Simulation summary

compound  symmetry  method  remark  energy of formation [eV per atom]  experiment
Cs₃AsF₆  #225  PET-MAD-S 1.6 (machine-learned potential)  -  -2.66  -
Hf₂Ga₃  #63  PBEsol  -  -0.46  -
Cr₅W₄  #164  r2SCAN  doubtful: it includes the strain energy of another functional's geometry  0.22  -
LaGa₂Sb  #123  HSE06  doubtful: it includes the strain energy of another functional's geometry  -0.64  -
BaCaAg₂As₂  #164  rSCAN  doubtful: it includes the strain energy of another functional's geometry  -0.88  -
Ag₅Si  #38  PBEsol  -  0.08  -
HfB₁₂  #225  r2SCAN  -  -0.20  -
CBrN  #160  RPA@r2SCAN  -  0.45  CBrN (Pmmn): formation enthalpy = 33.58 kcal/mol (298 K)
Bi2InS4I  C2/m  WC  doubtful: it includes the strain energy of another functional's geometry  -0.52  -
Y₄Rh₃Pt  #123  LDA  doubtful: it includes the strain energy of another functional's geometry  -0.91  -
La2ZnSb4  P-4m2  HSE06  doubtful: it includes the strain energy of another functional's geometry  -0.94  -
AgNCO  #8  PBEsol+D3(BJ)  -  0.37  -
Cu₂TeSe₆  #162  r2SCAN  -  0.04  -
Li2MgI4  Cmmm  optB88-vdW  doubtful: it includes the strain energy of another functional's geometry  -1.51  -
NaLaSn₂O₆  #123  SCAN  doubtful: it includes the strain energy of another functional's geometry  -2.39  -
BeHgZn₂S₃Se  #8  r2SCAN+rVV10  -  -0.76  -
NbRu₂Ni  #123  PBEsol  -  -0.21  -
BaTiIrGa  #216  PBEsol  -  0.12  -
K₂NaZnF₆  #87  LDA  doubtful: it includes the strain energy of another functional's geometry  -2.60  -
Bi2Sb2Se3  R-3m  r2SCAN+D3(BJ)  -  -0.30  -
TaNbRu₄  #164  r2SCAN+rVV10  doubtful: it includes the strain energy of another functional's geometry  -0.12  -
K₃MnO₄  #121  HSE06  -  -1.56  -
Nb₂TiGeC₄  #156  HSE06  -  0.06  -
Ba₂Cu₄Sn₃Bi  #115  PET-OMat-S (machine-learned potential)  -  -0.32  -